Formula; Space group; Case; Method; Surface formation energy [J m⁻²]
Ag1 Hf1 Ta1 (0 0 1) surface; P4/nmm; film thickness 9.6 Å; GGA-PBEsol; 3.50